Simulation summary

Compound & Space group & System & Theory & Remark & Surface formation energy [J/m²] \\
\hline
(0001) rhombohedral Gd2NH surface & #166 & - & r2SCAN & - & 0.66 \\
(11-1) monoclinic LiGdAg3Ir3(SO4)8 surface & #5 & - & r2SCAN & may be polar & 0.64 \\
(116) tetragonal TiPt5Si surface & #139 & - & r2SCAN & - & 1.87 \\
(101) orthorhombic SrSmCuS3 surface & #62 & - & r2SCAN & - & 0.64 \\
(0001) rhombohedral NaSrScZrZn6 surface & #160 & - & r2SCAN+rVV10 & - & 0.26 \\
Ti7CuAl4 & Pm & (012) surface & r2SCAN & - & 1.88 \\
(110) tetragonal RbScO2 surface & #122 & - & r2SCAN & - & 1.05 \\
(0001) trigonal Nb2C surface & #164 & - & r2SCAN+rVV10 & - & 2.90 \\
(111) monoclinic Ta36InSi17C18 surface & #8 & - & r2SCAN & - & 2.10 \\
(103) orthorhombic ThTiN2 surface & #62 & - & r2SCAN & - & 1.77 \\
MgVRuIr & F-43m & (331) surface & r2SCAN & - & 2.66 \\
(0001) trigonal Zr2N2Te surface & #164 & - & r2SCAN & - & 0.67 \\